MgZn4SSe4 in R3m, -0.75% biaxial strain in the (10-10) plane by DFT-PBEsol → volume 22.2 Å³/atom